DFT results

We ran LAK on r2SCAN geometries on SiC (polytype 3C, space group F-43m, dopant V, C-site dopant occupancy 3.12%, concentration 1.5×10²¹ cm⁻³) (periodic array of neutral dopants, at the undoped r2SCAN lattice, site symmetry 3m, no spin-orbit coupling) (remark: not checked against measurements; the valence band edge is ill-defined) and found that its calculated mean position of the lowest majority-spin V d level in the band gap above the VBM is 0.45 eV, its calculated bottom of the lowest majority-spin V d level in the gap (above the valence band edge) is 0.27 eV, its calculated maximum energy of the lowest majority-spin V d band in the gap relative to the valence band maximum is 0.59 eV, its lowest majority-spin V-d gap level occupancy is 100 % and its share on V of the lowest majority-spin V d level in the gap is 46 %.